DFT results

[PBEsol] monoclinic InGaO₃ in C2/m, point defect F_O (site 3 of 3), 8.33% F doping: a-axis length = 13.10 Å, cell length b = 3.257 Å, unit-cell parameter c = 6.068 Å, average distance from the dopant site to its nearest neighbor = 1.944 Å, volume change per atom = 2.848 %
[PBEsol] ordered Ge₁.₅Si₁.₅N₄ in P-6, point defect Bi_Ge, substituted fraction x = 1/6: a-axis length = 7.936 Å, unit-cell parameter c = 3.040 Å, average distance from the impurity site to the 4 nearest atoms = 2.135 Å, volume change per atom = 4.110 %
[PBEsol] AgInSn in P3m1: a-axis length = 3.453 Å, unit-cell parameter c = 6.571 Å, calculated density = 8.353 g/cm3, average distance from each atom to its closest neighbor = 2.865 Å, minimum atomic pair distance r_min = 2.858 Å
[PBE] ordered Ga₀.₈₇₅Al₀.₁₂₅As in Cm: a-axis length = 14.12 Å, cell length b = 8.151 Å, unit-cell parameter c = 7.058 Å
[PBEsol] Nb: a-axis length = 3.271 Å, calculated density = 8.820 g/cm3, average distance from each atom to its closest neighbor = 2.832 Å, mean bond length at the Nb site for 8-fold coordination = 2.832 Å; vs experimental value: a = 3.3 Å (bcc, 293 K), density 8.57 g/cm³ (cubic, 298 K)
[PBE] CdZnSSe in P3m1: a-axis length = 4.094 Å, unit-cell parameter c = 20.41 Å
[PBE+D3(BJ)] BiSeI in Pnma, point defect As_Se, 25% As doping: a-axis length = 8.829 Å, cell length b = 4.185 Å, unit-cell parameter c = 10.37 Å, average distance from the impurity site to the 3 nearest atoms = 2.807 Å, volume change per atom = -0.109 %
[LDA] Sb2Te3, sheet, under -0.5% of biaxial strain in its plane: a-axis length = 4.189 Å, height difference Δz between the highest and lowest atoms = 7.357 Å
[r²SCAN] SnSi₂ in Cm: a-axis length = 17.93 Å, cell length b = 4.112 Å, unit-cell parameter c = 8.235 Å, interaxial angle β in the conventional cell = 103.3 deg
[PBE+D3(BJ)] Hf₃ZrS₄Se₄ in P3m1: a-axis length = 7.333 Å, unit-cell parameter c = 5.917 Å
[PBE+D3(BJ)] HfZrN₂Cl₂ in R3m: a-axis length = 3.582 Å, unit-cell parameter c = 27.55 Å, calculated density = 5.998 g/cm3, average distance from each atom to its closest neighbor = 2.325 Å, average interlayer spacing = 9.182 Å
[r²SCAN] WMoS₃Te, 2D sheet: a-axis length = 3.279 Å, cell length b = 5.635 Å, height difference Δz between the highest and lowest atoms = 3.479 Å
[PBEsol] ordered SnSe₀.₅Te₀.₅ in R-3m, point defect As_Se, substituted fraction x = 1/7: a-axis length = 4.312 Å, unit-cell parameter c = 21.25 Å, average distance from the impurity site to the 6 nearest atoms = 2.894 Å, volume change per atom = -0.325 %
[r²SCAN] Sn₂SeO₃ in R-3m, point defect P_Se, substituted fraction x = 1/4: a-axis length = 6.895 Å, unit-cell parameter c = 15.03 Å, average distance from the impurity site to the 3 nearest atoms = 2.546 Å, volume change per atom = 0.490 %
[PBEsol] Ge₅C₃ in Cm: a-axis length = 10.92 Å, cell length b = 3.364 Å, unit-cell parameter c = 6.321 Å, calculated density = 5.760 g/cm3, average distance from each atom to its closest neighbor = 1.902 Å, interaxial angle β in the conventional cell = 97.38 deg
[r²SCAN] CsSnI₃ in R-3m: a-axis length = 8.798 Å, unit-cell parameter c = 10.77 Å, calculated density = 4.362 g/cm3, average distance from each atom to its closest neighbor = 3.368 Å, mean bond length at the Sn site for 6-fold coordination = 3.110 Å